With HSE06 + transition-state theory with r2SCAN prefactors, we obtain for interstitial H in amorphous InGaZnO4 of low density (4.75 g/cm³) (mean over samples) (remark: a learned potential made the glass; the activation energy is too high, to judge by measurements) a log10 of the defect's diffusivity in cm²/s (at 100 °C, Fermi level at the conduction band minimum, with trapping at charge -1) of -21.8, a log10 of the defect's diffusivity in cm²/s (at 200 °C, Fermi level at the conduction band minimum, with trapping at charge -1) of -17.5, a log10 of the defect's diffusivity in cm²/s (at 300 °C, Fermi level at the conduction band minimum, with trapping at charge -1) of -14.7 and a log10 of the defect's diffusivity in cm²/s (at 400 °C, Fermi level at the conduction band minimum, with trapping at charge -1) of -12.8.